crystal	symmetry	system	theory	result
Ni1 Pd1 Si1	No. 189	-	DFT-r2SCAN	density of electronic states g(E) within roughly 0.4 eV on either side of the Fermi level 0.305 states/eV per atom; polycrystalline shear modulus in the Voigt-Reuss-Hill approximation 43.99 GPa; elastic constant C11 265.1 GPa; elastic constant C12 214.8 GPa; elastic constant C13 173.7 GPa; elastic constant C33 177.7 GPa
SiTe	P-3m1	I substituting for Te (site 3 of 3), 1 in 24	DFT (LDA)	density of electronic states g(E) within roughly 0.4 eV on either side of the Fermi level 0.202 states/eV per atom
TiFeSi	Pnma	neutral Si vacancy, 24-atom cell	DFT-PBEsol	density of electronic states g(E) within roughly 0.4 eV on either side of the Fermi level 0.811 states/eV per atom
Ca1 Ga1 Sc1	No. 129	neutral V(Ca), 24-atom cell	DFT-HSE06	density of electronic states g(E) within roughly 0.4 eV on either side of the Fermi level 0.627 states/eV per atom
Ta2Sn2S7Se	P3m1	-	DFT-r2SCAN	density of electronic states g(E) within roughly 0.4 eV on either side of the Fermi level 0.289 states/eV per atom
1T-NbS₂	-	-	optB86b-vdW	density of electronic states g(E) within roughly 0.4 eV on either side of the Fermi level 0.512 states/eV per atom
Ni2 Rh1 Sc4 Zn1	No. 166	-	DFT-r2SCAN	density of electronic states g(E) within roughly 0.4 eV on either side of the Fermi level 0.613 states/eV per atom
Al5 Co1 Fe4	No. 123	Mn(Co), 1 in 4	BEEF-vdW	density of electronic states g(E) within roughly 0.4 eV on either side of the Fermi level 0.992 states/eV per atom; spin polarization around the Fermi energy -56.48 %; total magnetic moment per cell 12.44 Bohr magnetons; largest local spin magnetic moment μ_spin 2.223 Bohr magnetons